Calculated properties

Compound & Space group & Case & Theory & Remark & Result \\
\hline
LaScO3 & P21/m & - & RPBE & - & CBM effective mass 0.85 mₑ \\
Al6AgAuHf4 & C2/m & neutral aluminum vacancy defect (VAl) (next to 4 Al and 2 Au), 36-atom cell, μi = μi(pure element) & PBEsol & - & energy of formation 2.4 eV \\
W2S3Te & Pmc21 & - & r²SCAN+rVV10 & doubtful & CBM effective mass 0.53 mₑ \\
PtHgPb4 & I422 & (100) surface, 11.3 Å film & revPBE & - & calculated band gap 0.0 eV \\